Computed values

Calculations on orthorhombic Hf2BiKO6 (space group #25) (+1.5% uniaxial strain parallel to [010]) with SCAN yield an energy relative to the unstrained cell of 1.958 meV/atom and a uniaxial stress, positive in tension of 3.172 GPa.

With r2SCAN+D4, we obtain for zinc-blende InAs (space group F-43m) (-2% biaxial strain in the (001) plane) an energy relative to the unstrained cell of 6.005 meV/atom and a mean in-plane stress, positive in tension of -1.707 GPa.

Calculations on rhombohedral TaPb2LaO6 (space group #148) ([11-20]–[0001] shear strain: +3.6%) with GGA-PBE yield an energy relative to the unstrained cell of 3.037 meV/atom and a shear stress of 1.708 GPa.

With GGA-PBEsol, we obtain for rhombohedral SnAu5 (space group #155) (ε_biax = +0.8% in the (10-10) plane) (remark: doubtful) an energy relative to the unstrained cell of 0.860 meV/atom.

Calculations on trigonal Cu2NiCo (space group #156) (ε_biax = -1% in the (0001) plane) with PET-OMat-S (machine-learned potential) yield an energy relative to the unstrained cell of 2.531 meV/atom and a mean in-plane stress, positive in tension of -3.702 GPa.

With GFN1-xTB (tight binding), we obtain for Ga3AlN4 (space group Cm) (+2% biaxial strain in the (001) plane) an energy relative to the unstrained cell of 5.347 meV/atom and a mean in-plane stress, positive in tension of 3.270 GPa.

Calculations on TiCo6Ge6 (space group P6/mmm) (-3% biaxial strain in the (0001) plane) with MACE-MPA-0 (machine-learned potential) yield an energy relative to the unstrained cell of 29.14 meV/atom and a mean in-plane stress, positive in tension of -12.44 GPa.

With MACE-MPA-0 (machine-learned potential), we obtain for tetragonal SnAuAg (space group #139) (+3% uniaxial strain parallel to [110]) an energy relative to the unstrained cell of 3.282 meV/atom and a uniaxial stress, positive in tension of 1.574 GPa.

Calculations on AgInSTe (space group I212121) (-0.75% uniaxial strain along [010]) with PBE+D3 yield an energy relative to the unstrained cell of 0.124 meV/atom and a uniaxial stress, positive in tension of -0.184 GPa.

Calculations on tetragonal AgLiClBr (space group #123) (ε_biax = -1.2% in the (100) plane) with PBE+D3 yield an energy relative to the unstrained cell of 1.139 meV/atom and a mean in-plane stress, positive in tension of -0.725 GPa.

Calculations on rhombohedral ordered CdSe0.5Te0.5 (space group #160) (ε_biax = +3% in the (0001) plane) with PBE+D3(BJ) yield an energy relative to the unstrained cell of 12.37 meV/atom and a mean in-plane stress, positive in tension of 2.011 GPa.

Calculations on rhombohedral ordered Ga0.4Al0.6As0.6Sb0.4 (space group #160) (ε_biax = +2% in the (11-20) plane) with SevenNet-l3i5 (machine-learned potential) yield an energy relative to the unstrained cell of 6.387 meV/atom and a mean in-plane stress, positive in tension of 1.914 GPa.